First-principles data

a-SiO₂ surface at a coverage of 4.1 OH/nm², band of the antisymmetric C-H stretch of CH2 bonded to C and Si (mixed with the C-H stretch of CH2 bonded to two C; one mode per cell) at the reacting site before the step O-H* + O-Si(nPr)Cl2* → (O)2Si(nPr)Cl* + HCl (earlier: Si(nPr)Cl3 binds at O-H and loses Cl as HCl), 1.5 nm² surface cell / r²SCAN+rVV10 (remark: not checked against measurements; one small patch, and a learned potential made the glass) / infrared intensity (per cell, field normal to the surface): 0.0 km/mol
otherwise H-covered Si(110), band of the Si-H stretch of SiH2 bonded to Cl and Ge (the lower in wavenumber of 2 such; one mode per cell) at the reacting site after the step SiH2Cl2(g) → SiH2Cl* + Cl* (at two bonded surface atoms (bare Si and bare Ge)), 1.3 nm² cell / r²SCAN+rVV10 (remark: not checked against measurements; the product may have lower forms) / infrared intensity (per cell, field normal to the surface): 9.5 km/mol
pristine Rh(111), band of the antisymmetric deformation of CH3 bonded to C (the higher in wavenumber of 2 such; one mode per cell) at the reacting site before the step Et* + H* → C2H6 (earlier: C2H6 dissociates at a bond to H), 1.0 nm² surface cell / DFT-PBEsol (remark: not checked against measurements) / infrared intensity (per cell, field normal to the surface): 0.1 km/mol
pristine Ru(0001), band of the rock of CH3 bonded to Al (mixed with the Al-C stretch of CH3 bonded to Al; the higher in wavenumber of 2 such; one mode per cell) at the reacting site after the step AlMe3 → AlMe2* + Me*, 1.0 nm² surface cell / r²SCAN+rVV10 (remark: not checked against measurements; the product may have lower forms) / infrared intensity (per cell, field normal to the surface): 24 km/mol
(-111) facet of monoclinic HfO₂ hydroxylated to 2.3 terminal and 2.3 bridging OH sites per nm², band of the antisymmetric Hf-O stretch of O bonded to three Hf and Ru (one mode per cell) at the reacting site after the step O-H* + Ru(EtCp)(dmpd) → O-Ru(EtCp)* + Hdmpd (dmpd = 2,4-dimethylpentadienyl), 1.3 nm² surface cell / r²SCAN+rVV10 (remark: not checked against measurements; the product may have lower forms; less sure, as it couples to atoms that were held) / infrared intensity (per cell, field normal to the surface): 2.3 km/mol
β-Si₃N₄(0001) with 6.0 NH₂/nm² and 6.0 NH/nm², band of the antisymmetric N-H stretch of weakly hydrogen-bonded NH2 bonded to Si (one mode per cell) at the reacting site before the step N-H* + SiCl4 → N-SiCl3* + HCl, 1.5 nm² surface cell / r²SCAN+rVV10 (remark: not checked against measurements) / infrared intensity (per cell, field normal to the surface): 3.7 km/mol
AlN(10-10) surface with each top-layer Al capped by one OH and each top-layer N by one H, band of the antisymmetric deformation of CH3 bonded to N (12 modes per cell) at the reacting site after the step O-H* + Hf(NMe2)4 → O-Hf(NMe2)3* + HNMe2, 0.9 nm² surface cell / DFT-PBEsol (remark: not checked against measurements; the product may have lower forms) / infrared intensity (per cell, field normal to the surface): 13 km/mol
bare Ag(111), band of the antisymmetric N-C stretch of CH3 bonded to N (mixed with the rock of CH3 bonded to N; one mode per cell) at the reacting site after the step SiMe3(NMe2) → SiMe3* + NMe2*, 1.2 nm² cell / rev-vdW-DF2 (remark: not checked against measurements; the product may have lower forms) / infrared intensity (per cell, field normal to the surface): 0.0 km/mol
(0001)-oriented α-Al₂O₃ with a hydroxylated surface (15.3 bridging OH sites/nm²), band of the O-H stretch of weakly hydrogen-bonded OH bonded to two Al (2 modes per cell) at the reacting site before the step O-H* + O-HfCl3* → (O)2HfCl2* + HCl (earlier: HfCl4 binds at O-H and loses Cl as HCl), 1.4 nm² surface cell / rev-vdW-DF2 (remark: not checked against measurements) / infrared intensity (per cell, field normal to the surface): 180 km/mol
a-InGaZnO₄ surface at a coverage of 6.9 OH/nm², band of the umbrella of SiH3 bonded to O (mixed with the antisymmetric deformation of SiH3 bonded to O; one mode per cell) at the reacting site before the step O-H* + O-SiH3* → (O)2SiH2* + H2 (earlier: SiH3(NiPr2) binds at O-H and loses NiPr2 as HNiPr2), 1.2 nm² surface cell / DFT-PBEsol (remark: not checked against measurements; one small patch, and a learned potential made the glass) / infrared intensity (per cell, field normal to the surface): 21 km/mol
O-covered Mo(110) (2×1, 0.5 ML, threefold hollows), band of the bend of SH bonded to three Mo (the lower in wavenumber of 2 such; one mode per cell) at the reacting site after the step H2S → SH* + H* (H2S dissociates at a bond to H), 1.1 nm² surface cell / DFT-PBEsol (remark: not checked against measurements; the product may have lower forms) / infrared intensity (per cell, field normal to the surface): 0.1 km/mol
(2×1)-reconstructed Ge(100) surface with each dimer atom capped by a single H, band of the antisymmetric N-C stretch of CH3 bonded to N (one mode per cell) at the reacting site after the step Ge-H* + SiMe3(NMe2) → Ge-NMe2* + SiHMe3, 1.3 nm² surface cell / DFT-PBEsol (remark: not checked against measurements; the product may have lower forms) / infrared intensity (per cell, field normal to the surface): 2.6 km/mol
pristine Co(0001), band of the symmetric Co-O stretch of O bonded to three Co and Mo (mixed with the Mo-O stretch of O bonded to three Co and Mo; one mode per cell) at the reacting site after the step MoOCl4 → MoOCl3* + Cl*, 0.8 nm² surface cell / DFT-PBEsol (remark: not checked against measurements; the product may have lower forms) / infrared intensity (per cell, field normal to the surface): 0.5 km/mol
hydroxylated (-111)-oriented monoclinic ZrO₂ surface with 4.5 × 10¹⁴ bridging OH/cm², band of the bend of OH bonded to Hf and two Zr (the higher in wavenumber of 2 such; one mode per cell) at the reacting site after the step O-HfCl3* + H2O → O-HfCl2(OH)* + HCl (earlier: HfCl4 binds at O-H and loses Cl as HCl), 1.3 nm² surface cell / rev-vdW-DF2 (remark: not checked against measurements; the product may have lower forms) / infrared intensity (per cell, field normal to the surface): 38 km/mol
pristine Ir(111), band of the wag of CH2 bonded to C and Ir (mixed with the rock of CH3 bonded to C; one mode per cell) at the reacting site after the step ZnEt2 → ZnEt* + Et*, 1.0 nm² surface cell / DFT-PBEsol (remark: not checked against measurements; the product may have lower forms) / infrared intensity (per cell, field normal to the surface): 23 km/mol